- Al5CuIrNi3 (space group P4mm, tetragonal): LDA density of states within about 0.2 eV of the Fermi level 0.322 states/eV per atom
- strontium aluminum niobate (Sr2AlNbO6) (space group Fm-3m, cubic), oxygen-site phosphorus, site fraction 1/24: DD-RSH-CAM net spin moment of the cell 1 μB